Simulation summary

short-circuited Ir(111)/Hf0.5Zr0.5O2(111)/Ir(111) capacitor with the film in the ferroelectric Pca2_1 phase, 6 cation planes thick, ordered alloy, fcc Ir strained to fit the film, abrupt single-domain model, polarization counted from cubic fluorite, with 1/2 N added for each outermost cation at its top interface / RPBE on r2SCAN+rVV10 geometries (remark: not checked against measurements) / difference between the polarities in the two interfaces' mean electron barrier (polarized up minus down) -0.32 eV / energy difference between the polarities (polarized up minus down) 0.07 J/m²
(0001)-oriented β-Si3N4 with 6.0 NH2 and 6.0 NH surface species per nm², band of the symmetric N-H stretch of NH2 bonded to Hf (2 modes per cell) at the reacting site after the step N-Hf(NH2)(NMe2)2* + NH3 → N-Hf(NH2)2(NMe2)* + HNMe2 (earlier: Hf(NMe2)4 binds at N-H and loses NMe2 as HNMe2, then NH3 replaces the grafted group's NMe2 with NH2, releasing HNMe2), simulation cell of 1.5 nm² / r2SCAN+rVV10 (remark: such values missed their lab check in r2SCAN+rVV10; the product may have lower forms) / harmonic wavenumber of the band's lowest mode 3480 cm-1 / harmonic wavenumber of the band's highest mode 3505 cm-1
alpha-CaF2, interstitial Co atom, chemical potentials referenced to the elemental phases / rev-vdW-DF2 with HSE06 band edges (remark: a lower state may be missing; not checked against measurements) / formation energy with Fermi level in mid gap 3.96 eV / most stable charge with Fermi level in mid gap 1 e
amorphous HfO2/amorphous In2O3 heterostructure, In atom (bonded to 5 O at 2.17 to 2.27 Å and 1 N at 2.20 Å; bonded to the added N; 2.1 Å into the amorphous In2O3 from the interface) at an O vacancy with added N (charge -1; at the interface) in a stack / HSE06 ΔSCF (remark: atoms' shifts narrowly missed their lab check; one small model of the interface) / core-level In 3d binding-energy shift (relative to the mean line inside the amorphous In2O3 without the defect) -1.01 eV
an O dangling bond (backed by two Hf) with F in place of the O near the interface of amorphous HfO2 on monolayer MoS2, 1.2 Å into the amorphous HfO2 from interface 2 / r2SCAN+rVV10 (remark: one site in one model; not checked against measurements) / passivation reaction energy (negative if exothermic) exchanging atoms with F2 molecules and O2 molecules (Fermi level at mid-gap of monolayer MoS2) -2.41 eV
amorphous ternary oxide containing gallium and zinc in a mole ratio of 1 to 2, Zn atom (bonded to 4 O; 2.47 Å from the defect) at interstitial H (charge -1; as H on metal; nearest metals Zn at 1.6 Å, Zn at 1.7 Å, Zn at 2.3 Å, Zn at 2.5 Å and Ga at 2.9 Å) / HSE06 on r2SCAN geometries (remark: such values missed their lab check; a learned potential made the glass; usually not the lowest form at this charge) / quadrupole coupling C_Q of ⁶⁷Zn -15.2 MHz
a Se vacancy with added O near the interface of amorphous Al2O3 on monolayer WSe2, 1.6 Å into the monolayer WSe2 from interface 1 / TASK (remark: one site in one model; one charge is only metastable; includes a wider rearrangement of the stack; an unsure charge correction; the same calculation in HSE06 missed its lab check) / transition level above valence band of monolayer WSe2 (0/-2) 1.82 eV / transition level above valence band of monolayer WSe2 (-2/-3) 1.83 eV
aqueous species Sb(H3SiO4)(OH)5⁻, octahedral, singlet, ligand bound by 1 O, protonated at O ×3; ligand, in any protonation state: silicate / ωB97M-V/SMD//B3LYP-D4 with no outer waters / intrinsic atomic orbital charge on Sb 2.40 e / intrinsic atomic orbital charge on the H3SiO4 ligand -0.73 e / mean intrinsic atomic orbital charge per hydroxide ligand -0.53 e / intrinsic atomic orbital charge on the most positive H 0.423 e
O on N's site with added H near the interface of Al2O3 on GaN(0001), depth 4.1 Å in the GaN, Ga-polar (0001) face against Al2O3, interface 1 / DFT-HSE06 (remark: one site in one model; the passivant doesn't stay bonded at the defect; not checked against measurements) / binding energy (positive if bound) relative to a free H atom (Fermi level at the CBM of GaN) 1.63 eV
TiAlN2 (I4_1/amd), Ta-on-Al substitution, alloy with an ordered atomic arrangement / RPBE on r2SCAN geometries (remark: not checked against measurements) / solution energy (against bulk Ta and bulk Al) -0.19 eV
gaseous Rh(hfac)(CO)2, name: dicarbonyl(hexafluoroacetylacetonato)rhodium / binary-encounter-Bethe (BEB) theory on G0W0 levels//ωB97X-D3(BJ) (remark: not checked against measurements) / total electron-impact ionization cross section at 70 eV 28.3 Å² / total electron-impact ionization cross section at 100 eV 29.5 Å² / total electron-impact ionization cross section at 200 eV 26.0 Å² / total electron-impact ionization cross section at 500 eV 16.7 Å² / total electron-impact ionization cross section at 1000 eV 10.5 Å²
gaseous Hf(SiH3)4, name: tetrakis(silyl)hafnium / binary-encounter-Bethe (BEB) theory on G0W0 levels//ωB97X-D3(BJ) (remark: not checked against measurements) / total electron-impact ionization cross section at 10 eV 0.457 Å² / total electron-impact ionization cross section at 12 eV 1.88 Å² / total electron-impact ionization cross section at 15 eV 6.23 Å² / total electron-impact ionization cross section at 20 eV 12.9 Å² / total electron-impact ionization cross section at 30 eV 20.8 Å² / total electron-impact ionization cross section at 50 eV 24.8 Å²
cyclo[CCCH2CHCHCHCHCH2] adsorbate on the Al/Cu-terminated (101) surface of the θ phase of CuAl2 / r2SCAN+rVV10//rev-vdW-DF2 (remark: the same calculation in rev-vdW-DF2 missed its lab check) / formation energy (against CH4(g) and H2(g)) 10.28 eV
V_O+H+F near the interface of amorphous SiO2 on amorphous InGaZnO4, in the amorphous SiO2, 1.6 Å away from interface 1 / DFT-HSE06 (remark: one site in one model; shallow levels aren't counted; includes a wider rearrangement of the stack) / stable charge across the gap of amorphous InGaZnO4 2 e
amorphous In-Ga-Zn-O (In:Ga:Zn = 3:2:1), Zn atom (neighbours O at 2.03, 2.05, 2.07, 2.29 and 2.31 Å; H at 1.69 Å; nearest metal Zn at 2.77 Å; 1.69 Å from the defect) at an O vacancy holding one H (charge -1; as H on metal; the missing O was bonded to 1 In, 2 Ga and 1 Zn; nearest metals Ga at 1.8 Å, In at 1.9 Å, Ga at 2.3 Å, Zn at 2.3 Å and Ga at 3.5 Å) / r2SCAN ΔSCF (remark: not checked against measurements; a learned potential made the glass; metals trap two of the electrons, and in HSE06 such forms are almost never as stable as charge +1; without the cell's charged background, about 0.2 eV higher per unit of positive charge) / core-level Zn 2p binding-energy shift (relative to its element's mean in the defect-free film) -0.10 eV
gaseous Se(NEt2)(OH), name: (diethylamido)(hydroxo)selenium / ωB97M-V//ωB97X-D3(BJ) / Se 4p share of the orbital emptied by vertical ionization 79 % / O 2p share of the orbital emptied by vertical ionization 7 % / N 2p share of the orbital emptied by vertical ionization 7 % / root-mean-square radius of the orbital emptied by vertical ionization 1.6 Å
Si(100)-(2×1), with one H on each dimer atom, etch step (*Si)2(*SiH)SiBr + Br2(g) → (*Si)2SiBr2 + *SiHBr (Br2 breaking the Si-Si dimer bond), 1.18 nm² cell / rev-vdW-DF2//r2SCAN+rVV10 (remark: r2SCAN+rVV10 missed its lab check on barriers; a lower path may exist; for an etchant aimed at that atom, though a free one may go elsewhere; the molecule's second half may instead land elsewhere or escape) / reverse barrier 2.17 eV
bare Rh(111), O atom (in CO; bonded to C; O-C 1.15 Å) of reacted Cr(CO)6 (split into C4CrO4 (on Rh) and 2 × CO (on Rh)), coverage 1.01 per nm² / r2SCAN+rVV10 (remark: other products may be lower) / height above the adsorbate-free surface's top heavy atom 3.1 Å
dissociation of adsorbed SiI2 into SiI* and I* on Si-terminated Mo5Si3(110) / RPBE//rev-vdW-DF2 (remark: not checked against measurements) / reaction energy (each species adsorbed separately) -0.59 eV
C vacancy near the interface of a SiO2 layer on 4H-SiC(1-100), 4-fold Si-coordinated site in 4H-SiC, 2.0 Å away from interface 1 / HISS (remark: one site in one model; shallow levels aren't counted; the defect moves or rebonds away from this site; includes a wider rearrangement of the stack) / stable charge with the Fermi level at the VBM of 4H-SiC 2 e / stable charge with the Fermi level at the CBM of 4H-SiC -2 e
tetragonal (P42/nmc) Hf0.75Zr0.25O2 with Mg on 3.12% of the cation sites and compensating vacancies on 1.56% of the O sites, stress-free, one quasi-random Hf23Zr8MgO63 cell / DFT-PBEsol (remark: not checked against measurements) / shortest edge of the pseudocubic cell 5.052 Å / middle edge of the pseudocubic cell 5.053 Å / longest edge of the pseudocubic cell 5.156 Å
amorphous ternary oxide containing indium and gallium in a mole ratio of 1 to 5, O atom (bonded to 1 In and 2 Ga; 2.93 Å from the defect) at interstitial H (charge -1; as H on metal; nearest metals In at 1.7 Å, Ga at 2.3 Å, Ga at 2.7 Å, Ga at 2.9 Å and Ga at 3.0 Å) / DFT-r2SCAN (remark: such values missed their lab check; a learned potential made the glass; usually not the lowest form at this charge; includes a lasting rearrangement of the glass) / quadrupole coupling C_Q of ¹⁷O 3.84 MHz / field-gradient asymmetry η 0.43
Ruddlesden-Popper phase Sr5Ti4O13 with 2 La-for-Sr and 2 Na-for-Sr substitutions per 2 formula units, lowest arrangement found, stress-free, space group Cc, the ideal Ruddlesden-Popper cell's axes a ≤ b / DFT-PBEsol (remark: not checked against measurements; its symmetry isn't settled) / lattice constant a 3.862 Å / lattice constant b 3.862 Å / lattice constant c 35.932 Å / volume per formula unit 267.90 Å³ / mean bond angle at the anions that join octahedra 166.8 degrees / largest deviation of a cell angle from 90° 0.1 degrees
Ta2C (P-3m1), one N atom captured by the C monovacancy, N coordination: 6 Ta, incl. E_f(V_C) vs. elemental C, N source: NH3, H2 released / r2SCAN+rVV10 on rescaled r2SCAN geometries (remark: not checked against measurements) / solution energy (without zero-point energy) 0.07 eV / solution energy (with zero-point energy from r2SCAN) -0.35 eV